We ran a photodiode's simulation (drift-diffusion, with HSE06's gap and AMSET on r2SCAN's bands) on N3 Ta1 Zr1 (R-3, no. 148) (wavelength: 355, thickness: 2000, diameter: 80, bias: 5, gap: HSE06, bands: semilocal) and found that its bandwidth (BW) as a photodiode is 1.71 GHz, its QE at 355 nm is 100 %, its bandwidth-efficiency product is 1.71 GHz and its photocurrent density at saturation is 1311.0 A/cm².
When Ge31 Si1 (P3m1, no. 156) (wavelength: 940, thickness: 600, diameter: 5, bias: 1.2, gap: HSE06, bands: hse06) is calculated with a photodiode's simulation (drift-diffusion, with HSE06's gap and carriers and r2SCAN's spectrum), the bandwidth (BW) as a photodiode is 136.29 GHz, the QE at 940 nm is 79 %, the bandwidth-efficiency product is 107.31 GHz and the photocurrent density at saturation is 57763.8 A/cm².
We ran a photodiode's simulation (drift-diffusion, with HSE06's gap and AMSET on r2SCAN's bands) on ordered Hg0.75Cd0.25Br2 (R-3m, no. 166) (wavelength: 355, thickness: 2000, diameter: 50, bias: 3, gap: HSE06, bands: semilocal) and found that its bandwidth (BW) as a photodiode is 1.57 GHz, its QE at 355 nm is 100 %, its bandwidth-efficiency product is 1.57 GHz and its photocurrent density at saturation is 109.6 A/cm².
When ordered CdSe0.25S0.75 (Pmn21, no. 31) is calculated with a photodiode's simulation (drift-diffusion, with HSE06's gap and AMSET on r2SCAN's bands), the bandwidth (BW) as a photodiode is 32.21 GHz, the bandwidth-efficiency product is 31.74 GHz, the photocurrent density at saturation is 5591.5 A/cm² and the QE at 405 nm is 99 %.
We ran a photodiode's simulation (drift-diffusion, with G0W0's gap, HSE06's carriers and r2SCAN's spectrum) on Ge3Si (P3m1) (wavelength: 940, thickness: 600, diameter: 5, bias: 1.2, gap: G0W0, bands: hse06) and found that its bandwidth (BW) as a photodiode is 159.62 GHz, its QE at 940 nm is 27 %, its bandwidth-efficiency product is 43.55 GHz and its photocurrent density at saturation is 66602.6 A/cm².
When inverse spinel magnesium indium oxide (P4122, no. 91) (wavelength: 266, thickness: 1200, diameter: 40, bias: 3, gap: HSE06, bands: semilocal) is calculated with a photodiode's simulation (drift-diffusion, with HSE06's gap and AMSET on r2SCAN's bands), the bandwidth (BW) as a photodiode is 19.21 GHz, the QE at 266 nm is 100 %, the bandwidth-efficiency product is 19.21 GHz and the photocurrent density at saturation is 1838.4 A/cm².
We ran a photodiode's simulation (drift-diffusion, with HSE06's gap and AMSET on r2SCAN's bands) on Mg3 Se2 Te1 (P63/mmc, no. 194) (wavelength: 355, thickness: 2000, diameter: 80, bias: 5, gap: HSE06, bands: semilocal) and found that its bandwidth (BW) as a photodiode is 2.69 GHz, its QE at 355 nm is 100 %, its bandwidth-efficiency product is 2.69 GHz and its photocurrent density at saturation is 250.1 A/cm².
We ran a photodiode's simulation (drift-diffusion, with HSE06's gap and AMSET on r2SCAN's bands) on Al4 As2 S3 (Pca21, no. 29) (wavelength: 266, thickness: 1200, diameter: 40, bias: 3, gap: HSE06, bands: semilocal) and found that its bandwidth (BW) as a photodiode is 11.68 GHz, its QE at 266 nm is 100 %, its bandwidth-efficiency product is 11.68 GHz and its photocurrent density at saturation is 891.8 A/cm².
We ran a photodiode's simulation (drift-diffusion, with HSE06's gap and carriers and r2SCAN's spectrum) on CsZnInAs2 (C2/m) and found that its bandwidth (BW) as a photodiode is 3.33 GHz, its bandwidth-efficiency product is 3.11 GHz, its photocurrent density at saturation is 757.5 A/cm² and its QE at 850 nm is 93 %.
We ran a photodiode's simulation (drift-diffusion, with G0W0's gap and AMSET on r2SCAN's bands) on Ga1 Ge1 La1 O5 (Pbam, no. 55) (wavelength: 193, thickness: 1200, diameter: 40, bias: 3, gap: G0W0, bands: semilocal) and found that its bandwidth (BW) as a photodiode is 13.38 GHz, its QE at 193 nm is 100 %, its bandwidth-efficiency product is 13.38 GHz and its photocurrent density at saturation is 2842.2 A/cm².
We ran a photodiode's simulation (drift-diffusion, with HSE06's gap and AMSET on r2SCAN's bands) on K2NiF4-type barium orthostannate (wavelength: 193, thickness: 2000, diameter: 80, bias: 5, gap: HSE06, bands: semilocal) and found that its bandwidth (BW) as a photodiode is 3.80 GHz, its QE at 193 nm is 100 %, its bandwidth-efficiency product is 3.80 GHz and its photocurrent density at saturation is 463.2 A/cm².
When TlGaAl2As4 (I-4) (wavelength: 630, thickness: 600, diameter: 10, bias: 0.5, gap: HSE06, bands: semilocal) is calculated with a photodiode's simulation (drift-diffusion, with HSE06's gap and AMSET on r2SCAN's bands), the bandwidth (BW) as a photodiode is 57.50 GHz, the QE at 630 nm is 93 %, the bandwidth-efficiency product is 53.40 GHz and the photocurrent density at saturation is 10306.5 A/cm².
We ran a photodiode's simulation (drift-diffusion, with HSE06's gap and AMSET on r2SCAN's bands) on molybdenum trioxide (P-1, no. 2) (wavelength: 355, thickness: 2000, diameter: 50, bias: 3, gap: HSE06, bands: semilocal) and found that its bandwidth (BW) as a photodiode is 1.67 GHz, its QE at 355 nm is 94 %, its bandwidth-efficiency product is 1.58 GHz and its photocurrent density at saturation is 514.6 A/cm².
When Mg5 Sb12 Sn6 Zn1 (I-4, no. 82) is calculated with a photodiode's simulation (drift-diffusion, with HSE06's gap and carriers and r2SCAN's spectrum), the bandwidth (BW) as a photodiode is 21.13 GHz, the bandwidth-efficiency product is 21.13 GHz, the photocurrent density at saturation is 974.4 A/cm² and the QE at 850 nm is 100 %.
We ran a photodiode's simulation (drift-diffusion, with HSE06's gap and AMSET on r2SCAN's bands) on O4 Sb1 Y1 (P2/c, no. 13) (wavelength: 193, thickness: 1000, diameter: 30, bias: 2, gap: HSE06, bands: semilocal) and found that its bandwidth (BW) as a photodiode is 11.16 GHz, its QE at 193 nm is 100 %, its bandwidth-efficiency product is 11.16 GHz and its photocurrent density at saturation is 1701.5 A/cm².
When Al1 As2 K1 Zn1 (P3m1, no. 156) (wavelength: 630, thickness: 600, diameter: 10, bias: 0.5, gap: HSE06, bands: semilocal) is calculated with a photodiode's simulation (drift-diffusion, with HSE06's gap and AMSET on r2SCAN's bands), the bandwidth (BW) as a photodiode is 21.57 GHz, the QE at 630 nm is 64 %, the bandwidth-efficiency product is 13.70 GHz and the photocurrent density at saturation is 3969.4 A/cm².